DFT results

Q: What does rev-vdW-DF2 give for Mo(321) with adsorbed MoO$_{2}$I (remark: this method missed its lab check on binding energies; some starts fell apart, so it may be short-lived)?
A: The harmonic ΔG$_{ads}$ at 200 °C, 10 Pa is -5.40 eV, the harmonic ΔG$_{ads}$ at 300 °C, 10 Pa is -5.09 eV and the harmonic ΔG$_{ads}$ at 400 °C, 10 Pa is -4.79 eV.

Q: What does r2SCAN meta-GGA give for oxygen-site carbon (C$_{\mathrm{O}}$) in HZO (space group No. 7) (chemically ordered alloy, most stable configuration at every charge state) (remark: the supercell may bias an open shell's anisotropy; not checked against measurements)?
A: The lowest principal elastic dipole moment at charge +3 and E$_{F}$ = E$_{v}$ (positive sign: defect expands the lattice) is 5.7 eV, the middle eigenvalue of the elastic dipole tensor, charge state +3, E$_{F}$ at the valence band maximum (positive for lattice expansion) is 8.4 eV and the maximum eigenvalue of the elastic dipole tensor P$_{ij}$ for q = +3 and E$_{F}$ = E$_{VBM}$ (positive = expansive) is 15.2 eV.

Q: What does r2SCAN meta-GGA give for La_i in amorphous TiO$_{2}$ (net charge +3, Fermi energy at midgap, cell average over ground-state sites) (remark: not checked against measurements; a learned potential made the glass)?
A: The heat of solution relative to bulk La is -9.30 eV and the solution energy referenced to the isolated La atom is -13.23 eV.

Q: What does DD-PBE0 on HSE06 geometries give for the hydrogen–iron complex (H$_{\mathrm{i}}$–Fe$_{\mathrm{i}}$) in silicon (charge 0, spin 3/2, about Cs symmetry, nucleus: Si with 3 Si at 2.36 to 2.42 Å and 1 Fe at 2.44 Å, 2.44 Å from the atom with the most spin)?
A: The integrated spin magnetization in the atom's Voronoi volume is 0.128 electrons.

Q: What does GGA-PBEsol give for a foreign Ag atom on the (0001) crystal face of ruthenium (space group No. 194) ((01$\bar{1}$9) vicinal surface, no reconstruction, A/B step alternation, avg. terrace width 10.5 Å, B step (close-packed edge, triangular microfacet), 1 Ag per 8.1 Å of step length) (remark: not checked against measurements)?
A: The step binding energy (most stable step site vs. most stable terrace site, positive if the step is favored) is 0.31 eV, the step energy change Δβ per unit length (Ag moved from terrace to step) is -39 meV/Å, the log₁₀(θ$_{step}$/θ$_{terrace}$) for the most favorable step and terrace sites in the dilute Boltzmann limit at 25 °C is 5.3, the log₁₀(θ$_{step}$/θ$_{terrace}$) for the most favorable step and terrace sites in the dilute Boltzmann limit at 200 °C is 3.3 and the log₁₀(θ$_{step}$/θ$_{terrace}$) for the most favorable step and terrace sites in the dilute Boltzmann limit at 400 °C is 2.3.

Task: estimate the ωB97M-V//r²SCAN+rVV10 result for SiMe3(NMe2) adsorbed on 4H-SiC(0001), with one OH on each top Si atom (molecular adsorption, coverage 1.02 nm⁻²) (remark: not checked against measurements; an idealized termination).
Answer: energy of adsorption, negative when adsorption is favorable -0.69 eV

Q: What does r2SCAN meta-GGA give for monoclinic P21/c Hf$_{0.5}$Zr$_{0.5}$O$_{2}$ with 3.12% cation-site Mg doping and 1.56% of O sites vacant for charge compensation (coherent with the (111) plane of the polar phase at +1% biaxial strain, in its own most stable orientation, one SQS supercell (Zr$_{16}$Hf$_{15}$MgO$_{63}$)) (remark: not checked against measurements)?
A: The mean static relative permittivity at constant strain is 19.8, the zero-frequency out-of-plane permittivity, strain-clamped, with long axis roughly 55° and twofold axis roughly 55° from the film normal and the normal in the obtuse monoclinic angle is 21.4, the ⟨ε$_{∞}$⟩ is 4.80, the lowest eigenvalue of the clamped static dielectric tensor is 17.1, the median principal value of the static relative permittivity tensor, constant strain is 20.5 and the ε$_{max}$^S (static, largest principal value) is 21.7.

Task: estimate the PBEsol ΔSCF on r²SCAN+rVV10 geometries result for an S atom (in SH; bonded to H, and to Si of the surface; donating an H bond to N) of reacted H2S (split into SH (on Si) and H (on N)) on clean (0001) surface of β-Si$_{3}$N$_{4}$ (surface coverage 0.67 nm⁻²) (remark: not checked against measurements; the surface is metastable, as it has a lower form; other products may be lower).
Answer: S 2p3/2 BE shift from S with 2 bonded H neighbors in H$_{2}$S vapor -2.79 eV

Task: estimate the scalar-relativistic r²SCAN result for an isolated neutral Fe–Hg atom pair (lowest-energy electronic solution found, classical scattering integral over the repulsive part of the pair potential, energy as E$_{CM}$) (remark: not checked against measurements).
Answer: MTCS at 100 eV 4.62 Å², MTCS at 300 eV 2.88 Å², MTCS at 1000 eV 1.62 Å² and MTCS at 3000 eV 0.901 Å²

Q: What does HISS give for an O vacancy with added S near the interface of amorphous HfO2 on amorphous In3GaZn2O8 (0.5 Å into the amorphous In3GaZn2O8 from interface 1) (remark: one site in one model; a lower structure may be missing; includes a wider rearrangement of the stack; not checked against measurements)?
A: The E$_{b}$(S) at E$_{F}$ = E$_{V}$ of a-In$_{3}$GaZn$_{2}$O$_{8}$ (vs. free S atom, E$_{b}$ > 0 means bound) is 6.58 eV and the energy required to remove the S atom to a free atom, with the Fermi level at midgap of amorphous In$_{3}$GaZn$_{2}$O$_{8}$ is 3.39 eV.

Task: estimate the rev-vdW-DF2//r²SCAN+rVV10 result for hexafluoroacetylacetone (enol) adsorbed on amorphous HfO2 with 6.7 OH per nm² (molecular adsorption, coverage 0.84 nm⁻²) (remark: not checked against measurements; one small patch, and a learned potential made the glass; at best metastable, as a reacted form is lower in r2SCAN+rVV10; a bond of the surface opens).
Answer: energy of adsorption, negative when adsorption is favorable -0.91 eV

Task: estimate the collision-limit rate theory on PW6B95-D3(BJ)//ωB97X-D3(BJ) result for the gas-phase protolysis ZnCl2 + HN(CH3)2 → Zn(N(CH3)2)Cl + HCl (remark: the same calculation in ωB97M-V missed its lab check on rates; no saddle was found, and the real rate may be far lower).
Answer: log10 of an upper bound on the high-pressure-limit rate coefficient in cm³ molecule⁻¹ s⁻¹ at 100 °C -25.8, log10 of an upper bound on the high-pressure-limit rate coefficient in cm³ molecule⁻¹ s⁻¹ at 200 °C -22.3, log10 of an upper bound on the high-pressure-limit rate coefficient in cm³ molecule⁻¹ s⁻¹ at 300 °C -20.0 and log10 of an upper bound on the high-pressure-limit rate coefficient in cm³ molecule⁻¹ s⁻¹ at 400 °C -18.4

Q: What does rev-vdW-DF2//r²SCAN+rVV10 give for adsorbed SiCl$_{2}$ on amorphous SiO$_{2}$ at an OH coverage of 4.1 groups per nm² (coverage 0.69 per nm², reacted: its Si on 1 O and 1 Si, inserted into a surface bond, and in the surface 1 Si-O bond opened) (remark: the same calculation in r2SCAN+rVV10 missed its lab check; one small patch, and a learned potential made the glass; the surface is metastable, as it has a lower form; other products may be lower)?
A: The reactive adsorption energy from the gas (negative if exothermic) is -1.71 eV.

Q: What does DD-RSH-CAM give for aluminum-site iron (Fe$_{\mathrm{Al}}$) in ScAl$_{7}$N$_{8}$ (space group No. 8) (ordered alloy, Wyckoff position 2a, coordinated by 4 N at an average distance of 1.91 Å) (remark: less sure for a partly filled d or f shell; this method missed its lab check)?
A: The charge-state transition level (+/0) referenced to the VBM is 0.66 eV, the charge-state transition level (+/0) under the CBM is 5.35 eV, the charge-state transition level (0/-) referenced to the VBM is 3.97 eV and the charge-state transition level (0/-) under the CBM is 2.05 eV.

Task: estimate the ωB97X-D3(BJ) result for the reactant complex of the gas-phase reaction Hf(CH3O)(MeCp)2(CH3) + C6H5OH → Hf(OC6H5)(CH3O)(MeCp)(CH3) + MeCpH (singlet; second reactant: a molecular model of a phenolic hydroxyl; surface modeled: an oxidised carbon mask, or a resist; MeCpH: 1-methylcyclopentadiene).
Answer: entropy change from the isolated reactants at 298 K and 1 bar -186.8 J/(mol K) and sum of Hirshfeld charges on the atoms of the first reactant 0.08 e

Q: What does transition-state theory on r²SCAN+rVV10 give for the reaction Si-H + HBr → Si-Br + H2 of one molecule with one Si-H bond in a-SiCN:H (39 at.% H, Si$_{36}$N$_{22}$C$_{28}$H$_{54}$) (one site selected for low TS energy, d(Si–H) = 1.5 Å, attacked Si with 1 H, 1 N and 2 C neighbors, leaving H with 1 Si) (remark: not checked against measurements; the glass is a bond-switching model; the highest of 2 saddles; no tunnelling or back reaction)?
A: The common logarithm of the preexponential factor A in s⁻¹ (T = 900 °C, zero-point contribution included) is 13.6.

Q: What does r²SCAN+rVV10 give for one Ru atom on free-standing monolayer h-BN with a six-atom hole (one ring) whose 6 rim atoms each carry one H (remark: this method missed its lab check; a lower site may be missing; the atom pulls one of the sheet's from its place; a lower state that displaces an atom of the sheet isn't counted)?
A: The −ΔE$_{ads}$ at the most stable site, relative to the free atom is 1.74 eV, the most favorable site energy measured from bulk ruthenium is 4.94 eV and the energy of the lowest-energy site referenced to the adatom on the pristine sheet is -0.85 eV.

Q: What does r²SCAN+rVV10//rev-vdW-DF2 give for SiH$_{3}$N(CH$_{3}$)$_{2}$* → N(CH$_{3}$)$_{2}$* + SiH$_{3}$* on Si-terminated RhSi(011) (MnP-type, b < a < c) (remark: not checked against measurements)?
A: The ΔE$_{r}$ (each adsorbed species calculated separately) is -0.21 eV.

Q: What does r²SCAN + Landauer transport give for the fcc Cu(111) / L12 Zr3Al(111) junction (listed from the bottom up, matched at 19:3 surface cells, strained by up to 1.4%, each crystal's close-packed rows turned from the last one's by 7°) (remark: this method missed its lab check on sharp joins of pure metals; an idealized interface)?
A: The resistance-area product is 1.72 fΩ m², the mean probability of electron backscattering into the lower Cu for incidence from that side is 72.2 %, the R̄ (incident from the upper Zr$_{3}$Al) is 34.7 % and the Landauer G/A is 0.3108 ×10¹⁵ S/m².

Task: estimate the ωB97M-V//ωB97X-D3(BJ) result for dissociative ionization of gaseous CHF$_{2}$ into CHF + F⁺ + 2 e⁻ by electron impact (remark: not checked against measurements).
Answer: thermochemical threshold at 0 K 22.22 eV

Task: estimate the vdW-DF2 result for CO$_{2}$ on clean RuAl(110) (molecular adsorption, coverage 1.00 nm⁻²).
Answer: shortest adsorbate–surface C–Ru distance 2.10 angstrom

Q: What does r²SCAN-D4//ωB97X-D3(BJ) give for the gas-phase dissociative electron attachment e⁻ + SiCpF → SiF⁻ + Cp (remark: not checked against measurements)?
A: The thermochemical threshold at 0 K is 2.17 eV.

Task: estimate the r²SCAN+rVV10//rev-vdW-DF2 result for the reaction Rh(Cp)* → Rh(cyclo[CCHCHCHCH])* + H* on Al/Rh-terminated RhAl(110) (remark: this method puts whole depositions too far uphill).
Answer: ΔE$_{r}$ (each adsorbed species calculated separately) 0.66 eV

Q: What does B2GP-PLYP-D3(BJ)//ωB97X-D3(BJ) give for dissociative ionization of gaseous Si(SiH$_{3}$)F into Si(SiH$_{3}$) + F⁺ + 2 e⁻ by electron impact (remark: not checked against measurements)?
A: The thermochemical threshold at 0 K is 23.29 eV.